Computed values

WV3SeTe7 in Cm, neutral Te vacancy (site 5 of 7), 36-atom cell by PBEsol+DMFT => largest screened d-shell local moment in the paramagnetic phase 1.354 μ_B, maximum equal-time d-shell moment 2.233 μ_B
CoNi₂ intermetallic in P-3m1, trigonal, (0001)-oriented surface, 12.0 Å film by PBEsol+DMFT => largest screened d-shell local moment in the paramagnetic phase 1.037 μ_B, maximum equal-time d-shell moment 1.675 μ_B, quasiparticle mass enhancement 2.605
FePt₄Zn intermetallic in P4/mmm, tetragonal, (110)-oriented surface, 3.9 Å film by PBEsol+DMFT => largest screened d-shell local moment in the paramagnetic phase 2.971 μ_B, maximum equal-time d-shell moment 3.106 μ_B
TaCo₂ intermetallic in Fd-3m, cubic, Mo at the Ta position (Mo_Ta), 1 in 8 by PBEsol+DMFT => largest screened d-shell local moment in the paramagnetic phase 0.244 μ_B, maximum equal-time d-shell moment 1.781 μ_B
TaCo₆Al intermetallic in P-6m2, hexagonal, neutral Co vacancy defect (Vac_Co) (site 2 of 2), 24-atom cell by PBEsol+DMFT => largest screened d-shell local moment in the paramagnetic phase 0.615 μ_B, maximum equal-time d-shell moment 1.548 μ_B
strontium vanadium oxide (SrV₃O₇) in Pmmn, orthorhombic by PBEsol+DMFT => largest screened d-shell local moment in the paramagnetic phase 1.018 μ_B, maximum equal-time d-shell moment 1.602 μ_B
alpha-V₂Cu₃O₈ in P-1, triclinic, Nb at the vanadium position (Nb_V), 1 in 4 by PBEsol+DMFT => largest screened d-shell local moment in the paramagnetic phase 0.870 μ_B, maximum equal-time d-shell moment 0.957 μ_B
CrCo₅ intermetallic, (100)-oriented slab, about 7 Å thick ({110} on the underlying cubic axes), with Mn for the outermost Co by PBEsol+DMFT => largest screened d-shell local moment in the paramagnetic phase 3.408 μ_B, maximum equal-time d-shell moment 3.600 μ_B